Simulation summary

Calculations on W2TaTi (F-43m, cubic) with rVV10 yield a ΔH_f of -0.03 eV atom⁻¹.
With optPBE-vdW, we obtain for 3R-niobium diselenide a lowest zone-center optical phonon frequency (negative if imaginary) of 124.5 cm^-1.
With DFT-LDA, we obtain for V5Co (P2/m) a computed bandgap of 0.00 eV.
With PBEsol+SOC, we obtain for Co6MoTi (P4/mmm, tetragonal) a computed bandgap of 0.00 eV.
Calculations on In2Zr2N (R-3m, rhombohedral) with GGA-PBEsol yield an elastic tensor component C33 of 231.5 GPa, an elastic tensor component C44 of 37.95 GPa, a ν_H of 0.294, a v_L (polycrystal) of 4.970 km/s, a polycrystalline transverse sound velocity of 2.683 km/s and a Θ_D (elastic) of 335.3 K.
With GGA-PBEsol, we obtain for SnMgPAs (Cc, monoclinic) a K_0 of 55 GPa.
Calculations on Al3AuP4 (P3m1, trigonal) with PET-OMat-S (machine-learned potential) yield a volume per atom of 21.1 Å3/atom.
With r2SCAN meta-GGA, we obtain for AlZn2KS4 (I-42m, tetragonal) a lowest zone-center optical phonon frequency (negative if imaginary) of 81.02 cm^-1, a one-third of the trace of the high-frequency dielectric tensor of 4.848, a direction-averaged n(0) of 2.202 and a birefringence n_∥ − n_⊥ relative to the optic axis of -0.158.
Calculations on Co4Si (I4/m) (-1.5% uniaxial strain along [001]) with GGA-PBEsol yield a total magnetic moment per atom of 0.82 μ_B/atom.
Calculations on LuNaK2F6 (I4/m, tetragonal) with SG4 yield a volume per atom of 16.4 Å3/atom.
With HSE06 hybrid DFT, we obtain for SnHgCu2Te2Se2 (Fmm2, orthorhombic) a ΔH_f of -0.32 eV atom⁻¹.
Calculations on ordered Mg0.5Cd0.5 (P4/mmm, tetragonal) with HSE06 hybrid DFT (remark: doubtful: it relaxed to a cell whose proportions differ from the given one's by over 8%) yield a computed bandgap of 0.00 eV.
Calculations on ordered Mg0.2Hg0.8Se0.8Te0.2 (I-4m2, tetragonal) (+3.6% biaxial strain in the (001) plane) with WC yield an E(ε) − E(0) of 7.636 meV/atom and a ⟨σ_∥⟩ (tension positive) of 1.102 GPa.
Calculations on CaCu2 (Imma) with r2SCAN meta-GGA yield a volume per atom of 18.2 Å3/atom.
Calculations on ZnPd2Ni (Fm-3m, cubic) with r2SCAN meta-GGA yield a total magnetic moment per atom of 0.22 μ_B/atom.
Calculations on Bi3SbTe4Br4 (Cm, monoclinic) with DD-RSH-CAM yield a computed bandgap of 1.75 eV.
With r2SCAN meta-GGA, we obtain for MgCaS2 (R-3m, rhombohedral) a volume per atom of 20.2 Å3/atom.
With TASK, we obtain for Mg3Zn3S2Se4 (Cm) (+2% uniaxial strain along [010], other dimensions held) a computed bandgap of 3.63 eV.
Calculations on Al3Ru2Ca (P4/mmm, tetragonal) with TM yield a ΔH_f of -0.46 eV atom⁻¹.
With r2SCAN meta-GGA, we obtain for Sn2InMg9 (P4/mmm, tetragonal) a computed bandgap of 0.00 eV.
Calculations on CuPt-type In0.5Al0.5P (at 3 GPa) with GW (G0W0 from PBEsol) yield a computed minimum direct band gap of 2.518 eV. When In0.5Al0.5P (alloy, F-43m) is measured, the smallest direct gap is 2.61 eV (film, 6e+17 carriers per cm³, p-type cladding layer in laser structure, photoreflectance).
Calculations on Al4GaInN3P3 (Cm, monoclinic) (-3% uniaxial strain along [100]) with SevenNet-l3i5 (machine-learned potential) yield a volume per atom of 15.7 Å3/atom.
With r2SCAN+SOC, we obtain for ordered PbGe0.75Sn0.25 (R3m, rhombohedral) a volume per atom of 33.4 Å3/atom.
With r2SCAN meta-GGA, we obtain for Ti3W2 (R-3m) (remark: without LO-TO splitting) a highest phonon wavenumber at q = 0 (without LO–TO splitting) of 253 cm^-1.
Calculations on Ta2ZnC (R-3m) with DFT-LDA yield a ΔH_f of -0.42 eV atom⁻¹.
With WC, we obtain for Sc6Y2C (Fm-3m, cubic) a computed bandgap of 0.00 eV.
With r2SCAN meta-GGA, we obtain for Y3RhAl3Sn2 (P-62m) a ΔH_f of -0.85 eV atom⁻¹.
Calculations on lithium thioindate (I4_1/amd, tetragonal) with r2SCAN meta-GGA (remark: doubtful) yield a hole eff. mass (directional harmonic avg.) of 0.691 m_0.
With sX-LDA, we obtain for Cd4RbP2As (P4/mmm, tetragonal) a volume per atom of 25.2 Å3/atom.
With GGA-PBEsol, we obtain for PbCs2Cl5Br (I4mm, tetragonal) (remark: without LO-TO splitting) a highest phonon wavenumber at q = 0 (without LO–TO splitting) of 260 cm^-1.
Calculations on Ta2InC (R3m) with r2SCAN meta-GGA yield a lowest zone-center optical phonon frequency (negative if imaginary) of 80.06 cm^-1.
With GGA-PBEsol, we obtain for Cu7Rh (P4/mmm, tetragonal) an elastic tensor component C33 of 215.9 GPa, an elastic tensor component C44 of 91.64 GPa, a ν_H of 0.359, a v_L (polycrystal) of 5.128 km/s, a polycrystalline transverse sound velocity of 2.408 km/s and a Θ_D (elastic) of 355.9 K.